Task: estimate the r2SCAN+rVV10 result for the etch step (*N)2(*NH)Zr(NH2) + HF(g) → (*N)2(*NH)ZrF + NH3(g) (HF replacing NH2; Zr in place of the reacting Si atom; the site also has a dative bond to *NH) on NH$_{2}$/NH-terminated β-Si$_{3}$N$_{4}$(0001) (6.0 NH$_{2}$/nm², 6.0 NH/nm²) (cell area 1.50 nm²).
Answer: change in the cell's outward dipole (after the step, with any gaseous product gone, from the surface before the step) -0.22 e Å

Task: estimate the PBE0-D3(BJ)//ωB97X-D3(BJ) result for the gas-phase dissociation Ru(EtCp)Me(CO) → Ru(EtCp)Me + CO (remark: not checked against measurements).
Answer: bond dissociation energy at 0 K 2.09 eV